Within DFT-PBEsol, rhombohedral V-Mo compound V2Mo3 (space group R-3m, rhombohedral) is found to have a density of electronic states g(E) within roughly 0.4 eV on either side of the Fermi level of 0.642 states/eV per atom.
The (10-10) surface of hexagonal La-Cr-Al compound La2CrAl3 (space group P63/mmc, hexagonal) (9.9 Å thick layer) was studied in DFT (r2SCAN), where its density of electronic states g(E) within roughly 0.2 eV on either side of the Fermi level equals 0.565 states/eV per atom, its spin polarization P close to the Fermi level equals 16.19 % and its maximum local spin moment equals 3.695 Bohr magnetons.
Within r²SCAN-L, hexagonal La-Ag-Zn compound LaAg3Zn2 (space group P63/mmc, hexagonal) (remark: doubtful: it includes the strain energy of another functional's geometry) is found to have a formation energy from the elements of -0.21 eV/atom.
The (110) surface of Al2CO (space group I-42d) (4.7 Å film) was studied in GAM, where its computed bandgap energy equals 0.77 eV.
Within HSE06+D3(BJ), a Ti substitutional on Ta (Ti(Ta)) (site 1 of 2) in 1T'-tantalum ditelluride (1 of 9 replaced) is found to have a density of electronic states g(E) within roughly 0.4 eV on either side of the Fermi level of 0.324 states/eV per atom.
Within DFT-PBEsol, a Nb substitutional on Fe (Nb(Fe)) in cubic Co2FeSi (cobalt iron silicide) (space group Fm-3m, cubic) (1 of 8 replaced) is found to have an energy of substitution of 0.49 eV.
Within hybrid DFT (HSE06), the (010) surface of monoclinic Ba2Cu2HfS5 (barium copper hafnium sulfide) (space group C2/m, monoclinic) (3.9 Å thick layer) is found to have a computed min. direct gap of 2.939 eV.
The (100) surface of tetragonal Ni6SnSe2 (nickel tin selenide) (space group I4mm, tetragonal) (7.3 Å thick layer) was studied in SOGGA, where its vacuum work function equals 4.59 eV.